At the SevenNet-l3i5 (machine-learned potential) level, inverse Heusler Mn2RuSn (space group F-43m) (-0.5% biaxial strain in the (111) plane) shows a lowest optical phonon at the zone centre (negative if imaginary) of 138.9 cm⁻¹.